First-principles data

With PBEsol, we obtain for Li3Pd2 in R-3m a density of 5.83 g/cm³ and a states at Fermi level of 0.22 per eV per atom.
With r2SCAN, we obtain for CeRuGeSi in Cmcm a density of 7.42 g/cm³, an energy above competing phases of -23 meV/atom, a cohesive energy of 5.58 eV/atom and a states at Fermi level of 0.55 per eV per atom.